First-principles data

crystal	functional	remark	migration barrier of the pair of substitutional Al and a vacancy on Rh sites (along [1-10]) [eV]	migration barrier of the pair of substitutional Al and a vacancy on Rh sites (along [11-1]) [eV]	migration barrier of the Al interstitial or interstitialcy (along [1-10]) [eV]	migration barrier of the Al interstitial or interstitialcy (along [11-1]) [eV]
Al diffusion along the Σ3 (112)[1-10] symmetric tilt grain boundary in fcc Rh	DFT (PBEsol)	the same calculation in r2SCAN missed its lab check	1.00	1.05	1.13	1.80